DFT results

HgSb₂ (space group I4₁22, No. 98)
functional: PBEsol
remark: without LO-TO splitting
highest Γ-point phonon frequency: 165 cm^-1

CoFe₈ (space group I4/mmm, No. 139)
functional: PBEsol
remark: without LO-TO splitting
highest Γ-point phonon frequency: 314 cm^-1